WOI4(a) → WI4(a) + O(a) on the W(110) facet by r2SCAN+rVV10//rev-vdW-DF2 (remark: the same calculation in rev-vdW-DF2 missed its lab check; no saddle, as the path falls straight to the products; a reactant or product has no intact minimum; further bonds break past the saddle) => highest energy on the proposed pathway, relative to the vapour-phase reactant -8.19 eV
polar orthorhombic (Pca21) HfO2 with Y on 6.25% of the cation sites and F on 3.12% of the anion sites, cell and ions relaxed to zero stress, single Hf30Y2O62F2 SQS cell, single-domain state, 1 along the long axis, 3 along P measured from the fluorite phase by r2SCAN+rVV10 (remark: not checked against measurements) => piezo coefficient d33 -2.1 pm/V, piezo coefficient d31 -2.5 pm/V, piezo coefficient d32 -1.9 pm/V, piezo coefficient d15 -2.5 pm/V, piezo coefficient d24 6.5 pm/V, effective thin-film piezoelectric constant d33,f, clamped in plane, along c -3.48 pm/V
interstitial H near the interface of SiO2 on Si(001) (model 2), 1.9 Å into the Si from interface 2, bonded to 2 Si at charge +1, bonded to 1 Si at charge -1 by DFT-HSE06 (remark: one site in one model) => net spin magnetic moment in charge state 0 1 μ_B, length of the shortest bond formed by the H atom, with Si, charge state 0 1.493 Å, IAO charge of the H atom, charge state 0 -0.12 e, largest Hirshfeld-projected spin on any one atom, an Si atom, charge state 0 0.45 μ_B
a-In–Ga–Zn–O with cation ratio In:Ga:Zn = 5:1:3, Zn atom (with a share of the trapped electrons; neighbours O at 1.93, 2.13 and 2.35 Å; nearest metal In at 2.79 Å; 1.62 Å from the defect) at an O vacancy (charge 0; the missing O was bonded to 3 In and 1 Zn; nearest metals Zn at 1.6 Å, In at 2.0 Å, In at 2.2 Å, In at 2.4 Å and In at 3.6 Å) by r2SCAN ΔSCF (remark: not checked against measurements; a learned potential made the glass; it may ionize in a larger cell) => Zn 2p chemical shift in binding energy, referenced to the average of all Zn sites in the defect-free film 0.15 eV
reaction SiI* + H* → HI* + Si* on Si-terminated hexagonal MoSi2(10-11) by harmonic transition-state theory on RPBE//rev-vdW-DF2 (remark: no saddle was found on the path) => log10 of the site-normalized forward rate constant in s⁻¹ at unit coverages, 200 °C -2.6, log10 of the site-normalized forward rate constant in s⁻¹ at unit coverages, 300 °C 0.5, log10 of the site-normalized forward rate constant in s⁻¹ at unit coverages, 400 °C 2.6, log10 of the reverse reaction rate per site in s⁻¹ at unit coverages and 300 °C 10.5
a-In–Ga–Zn–O with cation ratio In:Ga:Zn = 2:3:1, O atom (bonded to 1 In, 2 Ga and 1 Zn; to 1 In and 2 Ga without the defect; 2.78 Å from the defect) at an O vacancy (charge 0; the missing O was bonded to 2 In, 1 Ga and 1 Zn; nearest metals Ga at 1.6 Å, In at 1.7 Å, Zn at 2.1 Å, In at 2.5 Å and In at 3.5 Å) by DFT-r2SCAN (remark: not checked against measurements; a learned potential made the glass; with the core hole its sign may differ) => initial-state ΔBE(O 1s) vs. the O mean in the defect-free film 0.05 eV, ΔEB(O 1s, initial state) with respect to the same site in the defect-free cell 0.09 eV
CHCHC adsorbed on N/Ti-terminated TiN(100) by rev-vdW-DF2 => shortest C–N bond length between adsorbate and surface 1.40 Å, shortest C–Ti bond length between adsorbate and surface 2.08 Å, r_max(C–C), adsorbate-internal bonds 1.44 Å, d_C–H of the adsorbed species 1.10 Å
a-Ta2O5 with a surface OH coverage of 4.7 per nm², bis(ethylcyclopentadienyl)ruthenium adsorbed on a full inhibitor layer of acetic acid (bound by AcOH + OH* → C2H3O2* + H2O; 3.9 per nm²), 1.27 nm² supercell by optB88-vdW//r2SCAN+rVV10 (remark: not checked against measurements; one patch of a glass that a learned potential made; the slab has a lower form) => molecular E_ads, negative for exothermic adsorption -1.09 eV
CH3CHCH2 on Al-terminated θ-CuAl2(001) by rev-vdW-DF2 => shortest C–Al bond length between adsorbate and surface 2.00 Å, largest C-H bond length inside the adsorbate 1.11 Å, r_max(C–C), adsorbate-internal bonds 1.54 Å
SiCl2OCH(CH2N(CH3)2)(CH3) on a δ-Ni2Si(100) surface with an outermost Ni layer (Miller indices for b < a < c) by optB88-vdW//rev-vdW-DF2 (remark: the same calculation in rev-vdW-DF2 missed its lab check) => formation energy (against CH4(g), NH3(g), H2O(g), SiH4(g), HCl(g) and H2(g)) -0.87 eV
zinc blende Al0.67Sc0.33N with Mg on 8.33% of the cation sites and O on 8.33% of the anion sites, stress-free, one quasi-random Al28Sc16Mg4N44O4 cell by DFT-PBEsol (remark: not checked against measurements) => unit-cell edge length a 4.552 Å
hydrogen-terminated Si(001) 2×1 surface, band of the Si-H stretch of SiH2 bonded to two Si (the higher in wavenumber of 2 such; one mode per cell) at the reacting site before the step H* + H* → H2(g) (with one atom from each of two neighbouring top atoms that aren't dimerised (SiH-H and GeH-H); each site atom also has an outer H), cell area 2.4 nm² by DFT-PBEsol => average interatomic distance in the bonds that stretch 1.502 Å
interfacial Co at coincident Ru(0001)/w-AlN(000-1) (N-terminated), 0.76 nm² of interface per solute atom, surface cell ratio 4:3, relative rotation 30°, residual AlN strain 0.5% / 0.5% by DFT-r2SCAN (remark: not checked against measurements; an idealized interface, with no sites tried inside the AlN) => solute free-surface segregation energy, Ru fracture surface vs bulk Ru substitutional site (negative if favourable) -0.45 eV
gaseous PPhCl2 by PBE0-D3(BJ) => total dipole moment 2.96 D, highest occupied molecular orbital eigenvalue, ε_HOMO -7.51 eV, calculated ΔE_HOMO-LUMO 5.81 eV, ZPE 249.3 kJ mol⁻¹, standard absolute molar entropy, 298 K 392 J/(mol K), harmonic ν̃ of the most intense IR band 515 cm-1
gas-phase dissociation GeF4(NCMe) → GeF3(NCMe) + F, NCMe: acetonitrile by PBE0-D3(BJ)//ωB97X-D3(BJ) (remark: not checked against measurements) => bond dissociation energy (BDE) at 0 K 5.06 eV
orthorhombic TiSi2 (#70), V_Ti^{0} defect by RPBE on r2SCAN geometries (remark: not checked against measurements) => formation energy referenced to bulk Ti 3.81 eV
low-density non-crystalline InGaZnO4 (mass density 5.24 g/cm³), 10 O atoms (those within 4 Å of the defect) at an O vacancy holding one H (charge -1; as H on metal; the missing O was bonded to 2 Ga and 1 Zn; nearest metals Ga at 2.0 Å, Ga at 2.2 Å, In at 2.6 Å, Zn at 2.6 Å and Ga at 3.3 Å) by DFT-r2SCAN (remark: not checked against measurements; a learned potential made the glass; it may ionize in a larger cell; metals trap two of the electrons, and in HSE06 such forms are almost never as stable as charge +1; without the cell's charged background, about 0.2 eV higher per unit of positive charge) => average O 1s XPS binding-energy shift (initial-state approximation, referenced to the same atoms without the defect) -0.12 eV
cubic C (#227), S_C defect, net charge +2 e by DFT-r2SCAN => S–C distance to the 4 nearest C neighbors 1.69 Å, harmonic sulfur–carbon stretch constant for the 4 closest carbon atoms 17.6 eV/Å²
the reaction SiBr3Cl* → SiBr2Cl* + Br* on Si-terminated ZrSi2(021) (axes c < a < b) by optB88-vdW//rev-vdW-DF2 (remark: the same calculation in rev-vdW-DF2 missed its lab check) => activation barrier relative to the adsorbed reactant 0.16 eV, apparent activation energy relative to the gas-phase reactant -0.44 eV
atomic H adsorbate on the Ru(0001) slab, lowest-energy site at a coverage of 1.7 H/nm² by rev-vdW-DF2 => ν_min(H) (lowest of 3 modes, fixed host) 781 cm-1, second lowest of the three H normal-mode frequencies in a rigid host 792 cm-1, vibrational wavenumber of H in the frozen host (highest of its three modes) 1101 cm-1
In-Zn-O in the amorphous phase (In:Zn at. ratio 1:2), O atom (bonded to 4 Zn; 3.78 Å from the defect) at interstitial H (charge -1; as H on metal; nearest metals Zn at 1.7 Å, Zn at 1.7 Å, Zn at 1.8 Å, Zn at 2.8 Å and In at 3.2 Å) by HSE06 on r2SCAN geometries (remark: such values missed their lab check; a learned potential made the glass; it may ionize in a larger cell; usually not the lowest form at this charge) => oxygen-17 quadrupolar coupling C_Q -1.09 MHz
β-phase Si3N4(0001) covered by 6.0 OH and 6.0 NH per nm², full inhibitor layer of (dimethylamino)trimethylsilane (bound by SiMe3(NMe2) + H* → SiC3H9* + C2H7N), 2.0 molecules per nm² in a 1.50 nm² surface cell by ωB97M-V//r2SCAN+rVV10 (remark: r2SCAN+rVV10 missed its lab check on layers' densities and losses; the slab has a lower form) => mean ΔE_rxn per molecule -1.10 eV, reaction energy for reinstating the most weakly bound molecule in the layer -1.24 eV
neutral In–O bond hydrolysis in In(OH)F(H2O)–OIn(OH)2(H2O) (In2O3 cluster model) in water, hydrolysis in pure water, 3 additional explicit water molecules by LC-ωPBE-D3(BJ)/SMD//B3LYP-D4 (remark: this method missed its lab check; includes the metal's uptake of water; the metal may hold too few waters; forms with a further bridge, which can be much lower, were left out) => ΔGRC relative to isolated reactants (T = 25 °C) -45.6 kJ mol⁻¹, transition-state Gibbs energy with respect to the separated reactants (In–O scission, 25 °C) 1.1 kJ mol⁻¹, G(product complex) − G(separated reactants) at 25 °C -9.6 kJ mol⁻¹
amorphous SiO2 with OH (rearranged, 2.8 HCl adsorbed per nm²), reaction HCl(g) → HCl(surface, split or whole), 1.45 nm² surface cell by (RPA+rSE)@PBEsol//r2SCAN+rVV10 (remark: not checked against measurements; a rebuilt layer, which a real surface needn't reach; one patch of a glass that a learned potential made) => cumulative average reaction energy up to this coverage, starting from zero -0.45 eV
NH2* -> NH* + H* on PtSi(011) with Si termination, in the b < a < c setting by rev-vdW-DF2 (remark: this method missed its lab check) => activation barrier relative to the adsorbed reactant 1.89 eV
In-Ga-O in the amorphous phase (In:Ga at. ratio 1:1), O atom (bonded to 1 In and 2 Ga; 2.64 Å from the defect) at an O vacancy holding one H (charge +1; as H on metal; the missing O was bonded to 3 In and 1 Ga; nearest metals Ga at 1.9 Å, In at 2.2 Å, In at 2.5 Å, In at 2.8 Å and In at 3.2 Å) by LAK on r2SCAN geometries (remark: such values missed their lab check; a learned potential made the glass) => oxygen-17 quadrupolar coupling C_Q 3.87 MHz
wurtzite AlN (P63mc), interstitial Si by DFT-r2SCAN (remark: the guest may have taken a host atom's site) => r_min(Si–N), charge state q = +4 1.69 Å
Co monomer on Ir(100) by r2SCAN+rVV10 => d_min(adatom–Ir) at the saddle point of the lowest-energy hopping path 2.34 Å, vertical distance above the clean surface's outermost atom at the saddle of the minimum-barrier hop 1.88 Å, QTAIM (Bader) charge at the saddle point of the lowest-barrier hop 0.48 e, magnitude of the adatom's Hirshfeld magnetic moment (spin only) at the easiest hop's transition state 2.23 μ_B
perovskite SrTiO3 with 2 Sn for Ti in 8 formula units, one quasi-random cell, stress-free, space group Cc, pseudocubic axes a ≤ b ≤ c, single domain at 0 K and fixed strain by DFT-PBEsol (remark: the same calculation in r2SCAN+rVV10 missed its lab check; a very soft mode makes the permittivity uncertain along one axis; functionals disagree over twofold along one direction; the cell is polar, so this may be a frozen ferroelectric's response; omits the quantum motion that keeps real SrTiO3 non-polar) => static relative permittivity εr (lowest principal value) 61.2, second-largest eigenvalue of the total (electronic + ionic) dielectric tensor 227, highest principal value of the static permittivity tensor 454
anatase TiO2, Fe_Ti defect, charge +1, spin 3/2, about D2d symmetry, nucleus: O with 3 Ti at 1.88 to 1.99 Å, 4.21 Å from the atom with the most spin, mean of 4 alike by DFT-HSE06 (remark: a lower, rearranged state exists) => smallest-magnitude principal value of the ¹⁷O hyperfine tensor -0.07 MHz, intermediate-magnitude principal value of the ¹⁷O hyperfine tensor -0.18 MHz, principal component of A(¹⁷O) with the largest absolute value 0.88 MHz, core-polarization contribution to the ¹⁷O isotropic hyperfine coupling constant -0.33 MHz
gas-phase reaction GeMe3(OEt) → GeMe3(OH) + C2H4 by PBE0-D3(BJ) (remark: not checked against measurements) => enthalpy of activation at 298 K (one step) 258.5 kJ mol⁻¹, activation entropy ΔS‡ at T = 298 K and p = 1 bar for a single step 5 J/(mol K)
w-AlN:Yb with Yb at 8.33% of cation sites, no applied stress, one quasirandom Al44Yb4N48 supercell, lowest-energy route found for polarity inversion of 48 f.u., path unconstrained by r2SCAN+rVV10 (remark: not checked against measurements) => transition-state energy for polarization switching, relative to the initial polar state 75.5 meV per formula unit